First-principles data

According to HSE06, Ga on Al's site next to S on N's site in wurtzite AlN in P63mc (charge 0, spin 1/2, about Cs symmetry, nucleus: N with 3 Al at 1.85 to 1.89 Å and 1 Ga at 1.96 Å, 1.96 Å from the atom with the most spin, mean of 2 alike) has a ¹⁴N Fermi contact hyperfine constant of 48.6 MHz, an axial part b of the ¹⁴N hyperfine interaction (A∥ = a_iso + 2b) of 3.95 MHz, a ¹⁴N quadrupole coupling constant e²qQ/h of 0.94 MHz, a η of 0.38, a N↑ − N↓ in the atom's Voronoi cell of 0.091 electrons and a s-projected spin magnetization within the atom's PAW sphere of 0.016 electrons.